CsIF6 (R-3, No. 148) | GW (G0W0@HSE06) | calculated band gap E_g: 7.41 eV
NiK4Sb2S8 (P-1, No. 2) | r2SCAN | formation energy from the elements: -0.85 eV atom⁻¹
TiO2 (Pna21) | PBEsol | lowest q = 0 optical phonon frequency ν_opt (minus sign if imaginary): 22.75 1/cm | ⟨ε_∞⟩: 3.207 | polarization-averaged long-wavelength refractive index: 1.791 [measured: TiO2 (phase not stated): refractive index = 2.58; TiO2 (rutile, P42/mnm): electronic permittivity = 7.37 (weighted mean over directions)]
Na2KP (Fm-3m, No. 225) | HSE12 | mean atomic volume: 23.1 Å³/atom